DFT results

Ca3SbBr3 (Pm-3m) by r²SCAN+D3(BJ) → ΔE_f -2.08 eV atom⁻¹
GaCuCl4 (I-4) by DFT-PBEsol → ΔE_f -0.95 eV atom⁻¹
Hg4SiGe3 (R3m) by MS0 → ΔE_f 0.23 eV atom⁻¹
MgMnCr4Se8 (F-43m) by DFT-r2SCAN → ΔE_f -0.97 eV atom⁻¹
K2SrIn (P4/mmm) by DFT-r2SCAN → ΔE_f 0.10 eV atom⁻¹
MoZrSnSe6 (R3) by r²SCAN+rVV10 → ΔE_f -0.74 eV atom⁻¹
Ga3Fe2 (P-3m1) by optB88-vdW (remark: doubtful: it includes the strain energy of another functional's geometry) → ΔE_f -0.12 eV atom⁻¹
Ti2CAs (P63/mmc) by rev-vdW-DF2 → ΔE_f -0.98 eV atom⁻¹
CaSrCl4 (Cmmm) by DFT-r2SCAN → ΔE_f -2.77 eV atom⁻¹
AgCu2Ni9 (C2/m) by DFT-PBEsol (remark: doubtful: it relaxed to a cell whose proportions differ from the given one's by over 8%) → ΔE_f 0.08 eV atom⁻¹
CuAgAu2 (P4/mmm) by r²SCAN-L → ΔE_f -0.06 eV atom⁻¹
GaZnMg6 (I4/mmm) by DFT-HSE06 (remark: doubtful: it includes the strain energy of another functional's geometry) → ΔE_f -0.03 eV atom⁻¹
InCs2Cl5 (I4mm) by DFT-HSE06 (remark: doubtful: it includes the strain energy of another functional's geometry) → ΔE_f -1.74 eV atom⁻¹
Hg2Cd3Te5 (R3m) by DFT-PBEsol → ΔE_f -0.29 eV atom⁻¹
RuNb2TiN4 (P-3m1) by DFT-HSE06 → ΔE_f -0.85 eV atom⁻¹
AuY3Mg3Si2 (P-62m) by DFT-PBEsol → ΔE_f -0.72 eV atom⁻¹
PtNbTi2 (Fm-3m) by SevenNet-0 (machine-learned potential) → ΔE_f -0.49 eV atom⁻¹
Cu4IrHf (F-43m) by DFT-PBEsol → ΔE_f -0.28 eV atom⁻¹
SrCaMgN6C6O6 (R3) by vdW-DF2 → ΔE_f -1.33 eV atom⁻¹
MgPbSeS (I41md) by DFT-HSE06 → ΔE_f -0.94 eV atom⁻¹
Sc2CdO4 (Fd-3m) by MACE-MPA-0+D3(BJ) (machine-learned potential) → ΔE_f -3.04 eV atom⁻¹
AgIrCu2 (P4/mmm) by PET-OMAD-S (machine-learned potential) → ΔE_f 0.18 eV atom⁻¹
CrV3Mo2Nb2C4 (I4mm) by DFT-HSE06 → ΔE_f -0.26 eV atom⁻¹
TiTa3Zr4Ge4 (I-42m) by DFT-HSE06 → ΔE_f -0.77 eV atom⁻¹
TiGe3 (I4/mmm) by PET-OMAD-S (machine-learned potential) → ΔE_f -0.17 eV atom⁻¹
PdB2O4 (C2/c) by DFT-HSE06 (remark: doubtful: it includes the strain energy of another functional's geometry) → ΔE_f -1.82 eV atom⁻¹
Ga2IrRu (P4/mmm) by PET-OMAD-S (machine-learned potential) → ΔE_f -0.41 eV atom⁻¹
Tl2HfBr6 (C2/m) by DFT-PBEsol → ΔE_f -1.31 eV atom⁻¹
Ca4Ir2InGaN2 (I4/mmm) by rev-vdW-DF2 → ΔE_f -0.64 eV atom⁻¹
Mg2CuInSe4 (Cm) by DFT-r2SCAN → ΔE_f -0.98 eV atom⁻¹
SnLa3C (I4mm) by DFT-HSE06 (remark: doubtful: it includes the strain energy of another functional's geometry) → ΔE_f -0.35 eV atom⁻¹
AsAt3 (R-3) by rMS-RPBEl (remark: doubtful: it includes the strain energy of another functional's geometry) → ΔE_f -0.40 eV atom⁻¹